Calculations on Cs2ScBr5 (space group P4/mmm, #123) with HSE12s (remark: doubtful) yield a hole mass (harmonic mean over directions) of 1.363 m_e.
With GGA-PBEsol, we obtain for Nb9AsO25 (space group P4/n, #85) (+1.5% axial strain in the [110] direction) a hole mass (harmonic mean over directions) of 3.465 m_e, an energy relative to the unstrained cell of 1.929 meV/atom and a uniaxial stress, positive in tension of 3.069 GPa.